Ti2MoAlN2 in Imm2, at 4 GPa
functional: HISS
density of states N(E) averaged over approximately E_F ± 0.2 eV: 0.356 states/eV per atom

wurtzite ZnS, +1.5% uniaxial strain parallel to [1-100]
functional: Stillinger-Weber (force field)
strain-induced change in total energy: 0.804 meV per atom
uniaxial stress σ (positive in tension): 0.885 GPa